Task: estimate the r2SCAN result for C-site F in the core of the 90° C-core Shockley partial in cubic silicon carbide (F-43m, no. 216) (Burgers vector 1/6⟨112⟩, line along ⟨110⟩, glide plane (111), core structure: glide set, with the double-period reconstruction, one defect per 12.3 Å of line) (remark: an electronic state is unsure).
Answer: d_NN(F) at the dislocation core, q = +1 1.80 angstrom, Löwdin atomic charge of F at the dislocation core (defect charge state +1) -0.40 e, distance r from the core center, most stable site, charge state +1 0.4 angstrom and ΔV/V (Voronoi) of its most favorable site in the clean core (q = +1) -4.4 %